Calculated properties

According to PBE, the intermetallic InAl2 (10-10) surface (P-3m1) (d_slab = 10.6 Å) has a computed band-gap energy of 0.0 eV.
According to PBE, the magnesium tin arsenide MgSnAs2 (R3m) has a mean atomic volume of 29 Å³ per atom.
According to PBEsol, a (010)-oriented surface of yttrium indium nitride YIn2N3 (Immm) (d_slab = 9.7 Å) (remark: doubtful: it includes the strain energy of another functional's geometry) has a specific surface energy of 1.0 J m⁻².
According to SevenNet-0 (machine-learned potential), Ga3As2Sb (P3m1) has a mean atomic volume of 26 Å³ per atom.